Computed values

Random substitution of aluminum by tin in cubic aluminum [Fm-3m] (concentration of 25.0 per 100 host sites) was studied in PBEsol (remark: the lattice partly rebuilt itself on relaxing; a cell changed shape, which a film might not allow), where its shortest distance from Sn to the nearest Sn equals 2.96 Å, its shortest distance from Sn to the nearest Al equals 2.76 Å and its shortest distance from Al to the nearest Al equals 2.60 Å.